- Rh(acac)(cod)–purge–(CH3)2NNH2–purge sequence for thermal ALD of Rh on Rh(111), doses: 10 Pa for 2 s then 100 Pa for 10 s, with 5 s purges, acac: acetylacetonate, cod: 1,5-cyclooctadiene: a mean-field microkinetic model on optB88-vdW//rev-vdW-DF2 (worse than guessing on published processes) (remark: this model missed its lab check; the model has no sink for the precursor's carbon, so any that stays limits growth; no growth of Rh, with solid C favoured; that may be false, as this functional puts deposition too far uphill; not yet steady) net per-cycle Rh growth at 100 °C 0.0067 atoms/nm²